First-principles data

When AlAs<sub>2</sub>GaLa<sub>12</sub> [#139] is calculated with DFT (LDA) (remark: doubtful: it includes the strain energy of another functional's geometry), the enthalpy of mixing ΔH<sub>mix</sub> from the P4/mmm end members La<sub>6</sub>GaAs and La<sub>6</sub>AlAs is 0.334 meV per atom.